FeCo3Pd3 in Imm2, (100) surface, 5.3 Å film by GGA-PBEsol → electronic density of states near the Fermi level (within about 0.2 eV) 1.111 states/eV per atom, spin polarization around the Fermi energy -75.45 %, largest local magnetic moment (spin contribution) 3.047 μB
TiNi4(110) slab in I4/m, d_slab = 15.9 Å by MS1 → electronic density of states near the Fermi level (within about 0.2 eV) 1.176 states/eV per atom
TiAl3N4(100) slab in I4/mmm, d_slab = 8.2 Å by optB88-vdW → electronic density of states near the Fermi level (within about 0.2 eV) 0.307 states/eV per atom
NbRh5, (100) film, about 8 Å thick by rev-vdW-DF2 → electronic density of states near the Fermi level (within about 0.2 eV) 1.379 states/eV per atom
TiNi8 in I4/mmm, (100) surface, 7.4 Å film by HSE → electronic density of states near the Fermi level (within about 0.2 eV) 0.277 states/eV per atom, spin polarization around the Fermi energy -34.66 %, largest local magnetic moment (spin contribution) 0.911 μB
Co2Pd3 in R-3m by GGA-PBEsol → electronic density of states near the Fermi level (within about 0.2 eV) 1.172 states/eV per atom, spin polarization around the Fermi energy -42.52 %, Hill-averaged shear modulus G_H 84.08 GPa, Young's modulus (Voigt–Reuss–Hill average) 222.9 GPa, c11 357.0 GPa, c12 150.8 GPa
Ru3Ir in P63/mmc by HSE → electronic density of states near the Fermi level (within about 0.2 eV) 0.712 states/eV per atom
α′-Ag3In in Pm-3m by r²SCAN → electronic density of states near the Fermi level (within about 0.2 eV) 0.290 states/eV per atom, average Fermi velocity 12.68 10⁵ m/s